r²SCAN gives a Pt_Se⁰ center (site 2 of 4) in ordered PtS₀.₄Se₁.₆ (space group #164) (45-atom cell, μi = μi(pure element)) (remark: doubtful: it includes the strain energy of another functional's geometry) a defect formation enthalpy ΔHf of 0.66 eV.